DFT results

compound  case  method  ΔH_f [eV atom⁻¹]
ScSnSbTe4  2D sheet  optB88-vdW  -0.58